Computed values

DFT-PBEsol run on Al2Nb5C3 [R-3m], +1.5% (0001) biaxial strain (remark: doubtful) finished: ΔE vs. the undeformed cell = 7.113 meV/atom
DFT-PBE run on ZnMgNI [R3m] finished: unit cell dimension a = 3.520 Å, unit-cell parameter c = 19.67 Å, mass per unit volume = 5.445 g/cc, average nearest-neighbor distance ⟨dNN⟩ = 2.409 Å
SevenNet-0 (machine-learned potential) run on ordered In1.5Al0.5O3 [R3], shear strain of +1.5% between the [11-20] and [0001] directions finished: ΔE vs. the undeformed cell = 0.506 meV/atom, shear component of the stress tensor = 0.899 GPa
WC run on CoMnNa2As2 [P-4m2] (remark: doubtful) finished: net spin moment = 0.27 Bohr magnetons per atom
PBE+D3(BJ) run on GePtS2Se2 [P3m1], -1.5% (0001) biaxial strain finished: unit cell dimension a = 3.536 Å, unit-cell parameter c = 22.05 Å, mass per unit volume = 6.811 g/cc, average nearest-neighbor distance ⟨dNN⟩ = 2.455 Å, shortest bond length from Ge to its first coordination sphere = 2.455 Å, distance from germanium to the furthest atom in its first coordination sphere = 2.546 Å
DFT-PBE run on ReMo2S6 [P3m1], at a pressure of 2 GPa finished: mean density of states in a window of roughly ±0.2 eV centred on EF = 0.415 states/eV per atom
DFT (r2SCAN) run on Mn2Cs3F9 [P63/mmc] finished: largest local spin magnetic moment μ_spin = 3.770 μ_B
DFT-PBE run on WTa5C6 [Cmmm], uniaxial strain ∥ [001]: -0.5% finished: distance from tungsten to the furthest atom in its first coordination sphere = 2.237 Å, mean lateral strain ε_lat = 0.058 %